With r²SCAN, we obtain for HfOsP (P6̄2m, no. 189) a mass per unit volume of 14.72 g/cc, an energy relative to competing phases of 15 meV/atom, an E_coh of 6.91 eV/atom and a total DOS at the Fermi energy of 0.62 per eV per atom.
With r2SCAN+U, we obtain for RbFe₂F₆ (P4₂/mmc, no. 131) a max. atomic moment of 4.06 Bohr magnetons, a μ_0M_s of 0.00 T and an energetic preference for ferromagnetism over the lowest-lying alternative ordering of -79 meV per magnetic atom.